Simulation summary

HSE06 hybrid DFT run on Pd in R-3m, (0001) surface, 4.5 Å film finished: theoretical band-gap energy = 0.00 eV [measured: bulk Pd (phase not stated): band gap 0 eV (a metal, no gap)]
r²SCAN+rVV10 run on MgNiSi in P4/nmm, #129, Al dopant on a Ni site, substituted fraction x = 1/8 finished: DOS within ~0.4 eV of E_F = 0.446 states/eV per atom